{"compound": "gas-phase reaction Rh(EtCp)(C2H4)2 → Rh(EtCp)(C2H4) + C2H4", "method": "a collision-limit estimate on ωB97M-V//PBE0-D3(BJ)", "remark": "not checked against measurements", "log10 of an upper bound on the high-pressure rate constant in s⁻¹ (200 °C)": 1.5, "log10 of an upper bound on the high-pressure rate constant in s⁻¹ (300 °C)": 4.5, "log10 of an upper bound on the high-pressure rate constant in s⁻¹ (400 °C)": 6.6}
{"compound": "H-covered GaN(0001)-2×2 with N adatoms", "system": "neutral S atom on N's site, 1.05 nm² cell", "method": "r²SCAN+rVV10", "remark": "includes a rearrangement of the surface; the polar slab has an unscreened field", "Bader charge of the S atom (in an adatom's place) [e]": -0.50, "Bader charge of the S atom (in the second atomic layer) [e]": -0.94}
{"compound": "Si(100)-(2×1), with one H on each dimer atom, after replacing 0.8 H per nm² by Cl", "system": "reaction H(surface) + HCl(g) → Cl(surface) + H2(g), 1.18 nm² cell", "method": "rev-vdW-DF2//r²SCAN+rVV10", "remark": "r2SCAN+rVV10 missed its lab check on metals", "mean reaction energy (from zero up to this coverage) [eV]": -0.85}
{"compound": "aqueous-phase ligand exchange between [TaO(OH)₃(H₂O)₂] and HF yielding [TaF(OH)₄(H₂O)] + H₂O", "method": "PBE0-D3(BJ)/SMD//B3LYP-D4 with 12 explicit outer waters", "remark": "not checked against measurements, and ωB97M-V/SMD's mean absolute error on binding constants is 1.8 log units", "log10 of the equilibrium constant at 25 °C": 6.1}